r2SCAN+rVV10 predicts that perovskite-phase SrTiO3 with Ca occupying 5 of the Sr sites in 8 formula units (one quasi-random cell, stress-free, space group Pm) (remark: not checked against measurements) has a Ca effective coordination number of 8.4, a maximum Ca displacement from the ideal position of 0.25 angstrom, an average Ti bond length of 1.949 angstrom, a shortest Ti bond length of 1.887 angstrom, a Ti effective coordination number of 5.9 and a maximum Ti displacement from the ideal position of 0.09 angstrom.